First-principles data

Calculations on an O atom (bonded to 3 In and 1 Ga; 2.90 Å from the defect) at an O vacancy holding one H (charge +1; as H on metal; the missing O was bonded to 2 In and 1 Ga; nearest metals Ga at 1.9 Å, In at 2.1 Å, In at 2.7 Å, In at 3.3 Å and In at 3.5 Å) in amorphous indium-gallium oxide (2:1 In:Ga) with LAK on r2SCAN geometries (remark: such values missed their lab check; a learned potential made the glass; the sign means little, as η is near 1) yield a nuclear quadrupole coupling constant C_Q of ¹⁷O of -1.21 MHz.